First-principles data

LAK on r²SCAN geometries gives an O atom (bonded to 3 In and 1 Zn; 2.51 Å from the defect) at an O vacancy holding two H (charge +2; as one H on metal and a hydroxyl; the missing O was bonded to 3 In and 1 Zn; nearest metals Zn at 1.9 Å, In at 2.1 Å, In at 2.2 Å, In at 2.4 Å and In at 3.6 Å) in amorphous oxide with a metal composition of In:Ga:Zn = 4:1:1 (remark: such values missed their lab check; a learned potential made the glass) an oxygen-17 quadrupolar coupling C_Q of 3.26 MHz.
HSE06 on r²SCAN geometries predicts that an O atom (bonded to 1 In, 1 Ga and 1 Zn at 1.82 to 2.06 Å) in a-InGaZnO4 (low density, 5.24 g/cc) (defect-free, quenched sample 5) (remark: such values missed their lab check; a learned potential made the glass) has an oxygen-17 quadrupolar coupling C_Q of 4.95 MHz.
HSE06 on r²SCAN geometries predicts that an O atom (of a hydroxyl; neighbours Ga at 1.96 Å (which has 4 O), Ga at 2.20 Å (5 O), In at 2.37 Å (5 O); H at 0.976 Å; 0.98 Å from the defect) at interstitial H (charge -1; as a hydroxyl; nearest metals Ga at 2.5 Å, Ga at 2.6 Å, In at 2.8 Å, Ga at 3.1 Å and Ga at 3.1 Å) in amorphous oxide with a metal composition of In:Ga:Zn = 2:1:1 (remark: such values missed their lab check; a learned potential made the glass; it may ionize in a larger cell; metals trap two of the electrons, and in HSE06 such forms are almost never as stable as charge +1; includes a lasting rearrangement of the glass) has an oxygen-17 quadrupolar coupling C_Q of -6.17 MHz and an EFG asymmetry parameter η of 0.05.
DFT (r2SCAN) predicts that an O atom (bonded to 3 In and 1 Zn; 2.49 Å from the defect) at an O vacancy holding one H (charge -1; as H on metal; the missing O was bonded to 1 Ga and 2 Zn; nearest metals Zn at 1.6 Å, Zn at 1.9 Å, Ga at 2.0 Å, Zn at 2.9 Å and Ga at 3.3 Å) in amorphous oxide with a metal composition of In:Ga:Zn = 1:1:2 (remark: such values missed their lab check; a learned potential made the glass; it may ionize in a larger cell; metals trap two of the electrons, and in HSE06 such forms are almost never as stable as charge +1) has an oxygen-17 quadrupolar coupling C_Q of 4.31 MHz and an EFG asymmetry parameter η of 0.63.
HSE06 on r²SCAN geometries predicts that an O atom (bonded to 4 In; 3.77 Å from the defect) at an O vacancy (charge +2; the missing O was bonded to 2 In and 1 Ga; nearest metals Ga at 1.8 Å, In at 2.5 Å, In at 2.6 Å, In at 2.9 Å and In at 3.4 Å) in a-InGaO (In:Ga = 2:1) (remark: such values missed their lab check; a learned potential made the glass; includes a lasting rearrangement of the glass) has an oxygen-17 quadrupolar coupling C_Q of 3.13 MHz.
LAK on r²SCAN geometries gives an O atom (bonded to 2 In, 1 Ga and 1 Zn; 2.80 Å from the defect) at an O vacancy (charge +2; the missing O was bonded to 1 In and 2 Ga; nearest metals Ga at 2.6 Å, In at 2.7 Å, Ga at 2.8 Å, Zn at 3.3 Å and Ga at 3.3 Å) in amorphous oxide with a metal composition of In:Ga:Zn = 2:1:2 (remark: such values missed their lab check; a learned potential made the glass) an oxygen-17 quadrupolar coupling C_Q of -2.33 MHz.
HSE06 on r²SCAN geometries predicts that an O atom (bonded to 2 In and 1 Zn; 3.26 Å from the defect) at an O vacancy (charge 0; the missing O was bonded to 1 In and 3 Zn; nearest metals In at 1.5 Å, Zn at 1.8 Å, Zn at 1.9 Å, Zn at 2.6 Å and Zn at 3.0 Å) in amorphous oxide with a metal composition of In:Ga:Zn = 5:1:6 (remark: such values missed their lab check; a learned potential made the glass) has an oxygen-17 quadrupolar coupling C_Q of 3.59 MHz.
r²SCAN with semicore states gives an O atom (bonded to 1 In, 1 Ga and 2 Zn at 1.90 to 2.16 Å) in amorphous oxide with a metal composition of In:Ga:Zn = 1:2:1 (defect-free, quenched sample 1) (remark: such values missed their lab check; a learned potential made the glass) an oxygen-17 quadrupolar coupling C_Q of -1.79 MHz.
LAK on r²SCAN geometries gives an O atom (bonded to 3 In and 1 Ga at 1.82 to 2.35 Å) in amorphous oxide with a metal composition of In:Ga:Zn = 4:2:3 (defect-free, quenched sample 1) (remark: such values missed their lab check; a learned potential made the glass) an oxygen-17 quadrupolar coupling C_Q of -2.57 MHz.
DFT (r2SCAN) predicts that an O atom (bonded to 3 In; to 4 In without the defect; 3.30 Å from the defect) at interstitial H (charge +1; as a hydroxyl; nearest metals Zn at 2.5 Å, In at 2.7 Å, In at 2.7 Å, In at 2.7 Å and Zn at 2.9 Å) in amorphous oxide with a metal composition of In:Ga:Zn = 2:1:3 (remark: such values missed their lab check; a learned potential made the glass; includes a lasting rearrangement of the glass) has an oxygen-17 quadrupolar coupling C_Q of 5.02 MHz and an EFG asymmetry parameter η of 0.45.
r²SCAN with semicore states predicts that an O atom (bonded to 2 In and 2 Zn at 1.99 to 2.23 Å) in a-InZnO (In:Zn = 2:1) (defect-free, quenched sample 2) (remark: such values missed their lab check; a learned potential made the glass) has an oxygen-17 quadrupolar coupling C_Q of 2.03 MHz.
HSE06 on r²SCAN geometries predicts that an O atom (bonded to 3 Ga at 1.87 to 1.96 Å) in a-GaZnO (Ga:Zn = 1:2) (defect-free, quenched sample 1) (remark: such values missed their lab check; a learned potential made the glass) has an oxygen-17 quadrupolar coupling C_Q of 6.21 MHz.